Calculated properties

compound & symmetry & system & functional & remark & electron effective mass m* [m_0] \\
\hline
GeAs2Te4 & R-3m & sheet, 1 layer & rVV10 & - & 0.07 \\
Ge2Bi2S5 & P-3m1 & - & LDA (VWN) & - & 0.21 \\
SnNaF2Br & P2_1/m & - & DFT-r2SCAN & - & 0.75 \\
BiCs6SbTe6 & R3m & - & r2SCAN+rVV10 & - & 0.54 \\
Nb2SbO7F & Cmmm & - & DFT-HSE06 & - & 0.34 \\
barium magnesium disilicate & P-42_1m & - & mBJ & - & 0.57 \\
yttrium bromide & R-3 & 2D slab, thickness of 2 layers & HISS & doubtful: the result may have an error that comes from the set-up or the analysis & 1.05 \\
Al3YN4 & Pm-3m & - & HLE16 & - & 0.21 \\
GaAlGeO5 & Cmc2_1 & - & DFT-PBEsol & - & 0.32 \\
Ga2GeSe & I-42d & - & DFT-HSE06 & - & 0.06 \\
Ba3SiS3O2 & Cmm2 & - & PBEsol+D4 & - & 0.90 \\
Pb2Na2S3 & C2/m & - & DFT (LDA) & - & 0.43 \\
CuAg3Cd2I8 & C2 & - & DFT-r2SCAN & - & 0.27 \\
PbSbO2I & Cmcm & - & r2SCAN+rVV10 & - & 0.36 \\
Lu8O8H5F3 & R3m & - & DFT-HSE06 & - & 2.38 \\
SnCs2Br3ClI2 & Fmm2 & - & rSCAN & - & 0.43 \\